OFR2 predicts that AlZn₂ (space group #71) has an average DOS within approximately ±0.2 eV of the Fermi level of 0.314 states/eV per atom.
LAK gives Cu₂AgCl₄ (space group #111) (remark: doubtful: the average over energy may be far from the value at the Fermi level itself, and can even change the other way) an average DOS within approximately ±0.2 eV of the Fermi level of 1.097 states/eV per atom.
HSE06 gives Ga₄Zn₅Li (space group #166) an average DOS within approximately ±0.2 eV of the Fermi level of 0.245 states/eV per atom.
WC gives MnCo7 (space group Fm-3m) (+2% biaxial strain in the (001) plane) an average DOS within approximately ±0.2 eV of the Fermi level of 1.461 states/eV per atom, a spin polarization near the Fermi level of -23.18 % and a maximum site-projected spin moment of 2.151 μ_B.
r2SCAN gives Fe5Ir (space group Cmmm) (at 5 GPa) an average DOS within approximately ±0.2 eV of the Fermi level of 0.487 states/eV per atom, a spin polarization near the Fermi level of -32.50 % and a maximum site-projected spin moment of 2.825 μ_B.
BEEF-vdW gives Al₃BN₂Sb₂ (space group #6) an average DOS within approximately ±0.2 eV of the Fermi level of 0.248 states/eV per atom.
PBEsol gives TiB (space group Pnma) (-1.2% biaxial strain in the (010) plane) an average DOS within approximately ±0.2 eV of the Fermi level of 0.492 states/eV per atom, a strain energy E_s of 5.256 meV/atom and an average in-plane stress (σ_xx + σ_yy)/2 (tensile > 0) of -6.756 GPa.
r2SCAN gives NbLa₄As₂Te (space group #10) (at the lattice parameters of La₄SbAs₂Te) an average DOS within approximately ±0.2 eV of the Fermi level of 1.022 states/eV per atom, a G_H of 24.04 GPa, a VRH-averaged elastic modulus E of 62.03 GPa, an isotropic Poisson ratio (VRH) of 0.290, a longitudinal wave speed c_L in a polycrystal of 3.687 km/s and a transverse acoustic velocity v_T in polycrystalline form of 2.005 km/s.
r2SCAN gives ZrSn₂S₃Te₃ (space group #156) (uniaxially strained by +1.6% along [112̄0]) an average DOS within approximately ±0.2 eV of the Fermi level of 0.192 states/eV per atom.
BEEF-vdW gives InAu₄ (space group #87) an average DOS within approximately ±0.2 eV of the Fermi level of 0.299 states/eV per atom.
AM05 predicts that AlCo₇ (space group #225) (under biaxial strain of +1.5% in the (001) plane) has an average DOS within approximately ±0.2 eV of the Fermi level of 1.452 states/eV per atom, a spin polarization near the Fermi level of -51.49 %, a maximum site-projected spin moment of 1.372 μ_B, a strain energy E_s of 3.442 meV/atom and an average in-plane stress (σ_xx + σ_yy)/2 (tensile > 0) of 3.248 GPa.
LDA (VWN) gives SnNiIrZr (space group #160) (uniaxially strained by +2.4% along [112̄0]) an average DOS within approximately ±0.2 eV of the Fermi level of 0.789 states/eV per atom and a mean carrier speed at the Fermi energy of 2.977 10⁵ m/s.
r2SCAN predicts that ZrNbCN (space group Pmma) (+0.5% biaxial strain in the (001) plane) has an average DOS within approximately ±0.2 eV of the Fermi level of 0.223 states/eV per atom, a strain energy E_s of 1.086 meV/atom and an average in-plane stress (σ_xx + σ_yy)/2 (tensile > 0) of 3.115 GPa.
r2SCAN predicts that Mn₄WHf (space group #216) (uniaxially strained by +1.5% along [111]) (remark: doubtful: the average over energy may be far from the value at the Fermi level itself, and can even change the other way) has an average DOS within approximately ±0.2 eV of the Fermi level of 1.464 states/eV per atom.
r2SCAN gives InAuPdZr (space group #216) (under biaxial strain of +2% in the (111) plane) an average DOS within approximately ±0.2 eV of the Fermi level of 0.435 states/eV per atom, a mean carrier speed at the Fermi energy of 6.004 10⁵ m/s, a strain energy E_s of 11.08 meV/atom and an average in-plane stress (σ_xx + σ_yy)/2 (tensile > 0) of 4.585 GPa.
rMS-RPBEl predicts that Ti2WAl2 (space group C2/m) (+1.2% biaxial strain in the (001) plane) has an average DOS within approximately ±0.2 eV of the Fermi level of 0.730 states/eV per atom.